DFT results

When tetragonal SrRu2GeO6 in P4/mmm (pressure: 2 GPa) is calculated with revPBE, the calculated band gap is 0.0 eV. When tetragonal ordered Hf0.5Zr0.5O2 in P-4m2 (uniaxially strained by +1.2% along [001]) is calculated with revPBE, the volume is 12 Å³/atom. We ran PET-OMat-S (machine-learned potential) on ZrGe3O8 in C222 (+1% biaxial strain in the (001) plane) and found that its energy relative to the unstrained cell is 1.570 meV/atom and its mean in-plane stress, positive in tension is 2.134 GPa. When rhombohedral InGa5P6 in R3 is calculated with GFN1-xTB (tight binding), the elastic constant C44 is 30.37 GPa, the Poisson's ratio (Hill average) is 0.277, the Vickers hardness (empirical estimate) is 5.636 GPa, the longitudinal speed of sound in a polycrystal is 5.552 km/s, the transverse speed of sound in a polycrystal is 3.084 km/s and the elastic Debye temperature is 360.1 K. We ran rev-vdW-DF2 on tetragonal CuSnZnO3 in P4mm and found that its volume is 15 Å³/atom. When α-ThSi2-type LaSi2 in I41/amd is calculated with vdW-DF-cx, the density of states within about 0.2 eV of the Fermi level is 0.518 states/eV per atom. When fluorite-type CoSi2 in Fm-3m is calculated with LDA+SOC, the calculated band gap is 0.0 eV. We ran BLYP on wurtzite InN in P63mc and found that its lowest optical phonon at the zone centre (negative if imaginary) is 83.36 cm⁻¹. We ran MACE-MPA-0 (machine-learned potential) on Cd3BiPAs2 in P-6m2 and found that its elastic constant C44 is 1.98 GPa and its Poisson's ratio (Hill average) is 0.420. We ran PW91 on Ta2Hf2CN3 in P-6m2 (on the lattice of Ta2Nb2CN3) (remark: doubtful) and found that its density of states within about 0.2 eV of the Fermi level is 0.328 states/eV per atom. We ran SCAN on TiCO4 in Cmmm (on the lattice of TiSiO4) and found that its calculated band gap is 0.0 eV. When Cu2Ga2S3Se in C2 is calculated with PET-OMAD-S+D3(BJ) (machine-learned potential), the volume is 18 Å³/atom. We ran PET-OMat-S (machine-learned potential) on tetragonal RuFe2Pt in P4/mmm and found that its bulk modulus is 154 GPa. When monoclinic ordered SrGa1.5Al2.5 in P2 (uniaxially strained by -3.6% along [001]) is calculated with PBEsol, the lattice constant a is 6.196 Å, the lattice constant b is 6.307 Å, the lattice constant c is 6.079 Å, the density is 4.103 g/cm³, the mean distance to the nearest neighbour is 2.715 Å and the shortest distance from Ga to its first shell of neighbours is 2.482 Å. When monoclinic NbW2Mo in C2/m (C2/m ordered phase, 44% dissimilar pairs) is calculated with SCAN (remark: doubtful: it includes the strain energy of another functional's geometry), the energy of formation is 0.0 eV/atom. We ran PBE+D3(BJ) on rhombohedral InGaAsSb in R3m and found that its density of states within about 0.2 eV of the Fermi level is 0.116 states/eV per atom. When tetragonal Sr2HfRuO6 in I4/m (+1% equibiaxial strain in (001)) is calculated with PBEsol, the calculated band gap is 0.0 eV. When a two-dimensional structure of BiSbS3 (uniaxial strain of +1.5% in the sheet plane, transverse to the shortest primitive vector) is calculated with PBEsol (remark: doubtful), the ionization energy is 6.0 eV. We ran PBEsol on tetragonal Ni3Pd3Sb2 in I-4m2 and found that its energy of formation is -0.3 eV/atom. We ran r2SCAN on orthorhombic Al4PAs2Sb in Pmm2 and found that its longitudinal speed of sound in a polycrystal is 6.030 km/s, its transverse speed of sound in a polycrystal is 3.460 km/s and its elastic Debye temperature is 398.2 K. When trigonal ZnSiN2 in P3m1 is calculated with revPBE+D3(BJ), the lowest optical phonon at the zone centre (negative if imaginary) is 165.1 cm⁻¹. When monoclinic ordered Hf0.5Zr0.5Cl4 in P2 (+0.75% equibiaxial strain in (001)) is calculated with r2SCAN+D3(BJ), the calculated band gap is 4.0 eV. When monoclinic CsGaTe2 in C2/c (-1% equibiaxial strain in (010)) is calculated with PBE+D3(BJ), the calculated band gap is 1.5 eV. We ran SCAN on trigonal PbSnBi2 in P3m1 and found that its density of states within about 0.2 eV of the Fermi level is 0.272 states/eV per atom.